Computed values

* hexagonal CoAl6Ge2 [P-6, No. 174]: MACE-MPA-0 (machine-learned potential) (remark: doubtful: a label or description may not fit the structure that was computed) energy per atom referenced to the P-62m-ordered phase with 50% unlike pairs 78.52 meV/atom